Simulation summary

Task: estimate the r²SCAN+rVV10 result for Li₃PdGa₂Al₃ in P6̄2m, #189.
Answer: atomic volume 15.2 A^3/atom

Task: estimate the r²SCAN+D3(BJ) result for Ba₂AlSiP in P2₁/m, #11.
Answer: harmonic mean of the directional hole effective masses 0.306 m0

Q: What does HSE give for CsAlC2O6 in R-3?
A: The calculated widest band gap in the vicinity of the Fermi level is 6.365 eV and the calculated energy gap between occupied and unoccupied states is 6.365 eV.

Task: estimate the GGA-PBEsol result for a (101)-oriented surface of Ti₂Co in I4/mmm, #139 (film thickness 11.3 Å).
Answer: WF 3.18 eV

Q: What does r²SCAN+rVV10 give for a Zn atom occupying a Sn lattice site (ZnSn) (site 1 of 2) in CrPd₁₂Sn₃ in P4/mmm, #123 (substituted fraction x = 1/6) (remark: doubtful: it includes the strain energy of another functional's geometry)?
A: The substitutional energy is 0.79 eV.

Task: estimate the HSE result for the (110) surface of CaNiGa2 in Cmcm (3.7 Å film).
Answer: calculated electronic band gap 0.00 eV

Q: What does GGA-PBEsol give for Sr2PtNSb in P4/mmm?
A: The electronic density of states near the Fermi level (within about 0.4 eV) is 0.318 states/eV per atom.

Q: What does LDA give for Cs₃AgAuI in C2/c, #15 (remark: doubtful: it includes the strain energy of another functional's geometry)?
A: The ΔHf is -0.48 eV atom⁻¹.

Task: estimate the GGA-PBEsol result for a (100)-oriented surface of YAu₂Ga₂ in P4/nmm, #129 (film thickness 10.6 Å).
Answer: WF 4.41 eV

Task: estimate the GGA-PBEsol result for As substituting for S in Ag2Al2STe3 in C2 (1 in 4).
Answer: substitutional energy 1.83 eV

Q: What does GAM give for a neutral interstitial C atom (Cᵢ) in Ca₂RhPt₃Ga₄ in P4̄m2, #115 (vs. pure elements, 30 atoms/cell) (remark: doubtful: it includes the strain energy of another functional's geometry)?
A: The formation enthalpy is 3.52 eV.

Q: What does rev-vdW-DF2 give for an ultrathin sheet of BeTlSbCl₆ in P3, #143 (number of layers: 1)?
A: The harmonic mean of the directional hole effective masses is 2.824 m0.

Task: estimate the r²SCAN+D3(BJ) result for an I atom occupying a S lattice site (IS) (next to 1 Mo and 2 Nb) in NbMo₂ReS₈ in Pmm2, #25 (substituted fraction x = 1/16).
Answer: unit-cell edge length a 3.248 angstrom, b-axis lattice constant 12.39 angstrom, unit-cell parameter c 5.573 angstrom, average of the 3 shortest interatomic distances from the doping site 2.770 angstrom and atomic volume change ΔΩ/Ω0 4.452 %

Task: estimate the HSE result for Sr₂Ca₂SbBiO in I4mm, #107 (remark: doubtful: it includes the strain energy of another functional's geometry).
Answer: ΔHf -1.72 eV atom⁻¹

Q: What does vdW-DF3-opt1 give for a (100)-oriented surface of SrMg₆La₅ in Immm, #71 (film thickness 8.3 Å) (remark: doubtful: it includes the strain energy of another functional's geometry)?
A: The specific surface energy is 0.83 J/m^2.

Task: estimate the r²SCAN result for a neutral H interstitial in YHBr2 in R3m (28-atom cell).
Answer: total magnetic moment per cell 1 μB and largest single-site spin moment (m_max) 0.049 μB

Task: estimate the r²SCAN+rVV10 result for LaCu₂Sb₂Se₂O₄ in I4/mmm, #139.
Answer: electronic density of states near the Fermi level (within about 0.4 eV) 0.263 states/eV per atom

Q: What does GGA-PBEsol give for CeRhP in I41md?
A: The electronic density of states near the Fermi level (within about 0.4 eV) is 2.243 states/eV per atom.

Q: What does HSE give for a (0001)-oriented surface of BaMo₃Te₃ in P6₃/m, #176 (film thickness 9.1 Å)?
A: The calculated electronic band gap is 0.00 eV.

Task: estimate the GGA-PBEsol result for a Nb atom occupying a Ti lattice site (NbTi) in TiCo₂NiSi₅ in P3m1, #156 (substituted fraction x = 1/4).
Answer: electronic density of states near the Fermi level (within about 0.4 eV) 0.400 states/eV per atom

Task: estimate the HSE result for a (101̄1)-oriented film of Ni₂AuIn₄ (slab thickness of about 7 Å, indexed in the ordered cell, In atoms nearest the surface replaced with Ag).
Answer: calculated electronic band gap 0.00 eV

Task: estimate the GGA-PBEsol result for layered perovskite distrontium ruthenate in I4/mmm, #139.
Answer: electronic density of states near the Fermi level (within about 0.2 eV) 0.486 states/eV per atom

Task: estimate the HSE result for a (112̄0)-oriented surface of ordered SrAuP₀.₅As₀.₅ in P6̄m2, #187 (film thickness 8.8 Å).
Answer: valence band maximum below the vacuum level 3.93 eV

Q: What does GGA-PBEsol give for V₂MnRu₃ in P4/mmm, #123 (remark: not the ground state)?
A: The unit-cell edge length a is 2.988 angstrom, the unit-cell parameter c is 8.837 angstrom, the calculated density is 9.682 g/cm^3, the average nearest-neighbour interatomic distance is 2.548 angstrom and the shortest interatomic distance is 2.519 angstrom.

Q: What does GGA-PBEsol give for BaMg2 in P63/mmc?
A: The electronic density of states near the Fermi level (within about 0.4 eV) is 0.843 states/eV per atom.

Task: estimate the r²SCAN+rVV10 result for Al₆Ge₅ in R3̄c, #167.
Answer: calculated widest band gap in the vicinity of the Fermi level 0.667 eV and calculated energy gap between occupied and unoccupied states 0.667 eV

Task: estimate the r²SCAN result for Y5S6 in C2/m.
Answer: electronic density of states near the Fermi level (within about 0.4 eV) 0.349 states/eV per atom

Q: What does HSE give for InAl2NP2 in I-4m2?
A: The conduction-band effective mass is 0.14 m0.

Q: What does HSE give for a (010)-oriented surface of GdSi (gadolinium monosilicide) in Pnma, #62 (film thickness 3.8 Å) (remark: doubtful: it includes the strain energy of another functional's geometry)?
A: The specific surface energy is 1.23 J/m^2.

Task: estimate the LDA result for Zn2HfSiO6 in R3 (remark: doubtful: it includes the strain energy of another functional's geometry).
Answer: mixing enthalpy with respect to R3c ZnHfO₃ and R3c ZnSiO₃ -5.966 meV per atom

Task: estimate the r²SCAN result for a P atom occupying a N lattice site (PN) in Hf₂InN in R3̄m, #166 (substituted fraction x = 1/7).
Answer: electronic density of states near the Fermi level (within about 0.4 eV) 0.369 states/eV per atom

Task: estimate the GGA-PBEsol result for a neutral Co vacancy (6-fold site) in Y3Co7Ni2 in C2/m (36-atom cell) (remark: doubtful: it relaxed to a cell whose proportions differ from the given one's by over 8%).
Answer: electronic density of states near the Fermi level (within about 0.4 eV) 1.200 states/eV per atom, spin polarization P close to the Fermi level -45.78 %, total magnetic moment per cell 21.72 μB and largest single-site spin moment (m_max) 1.220 μB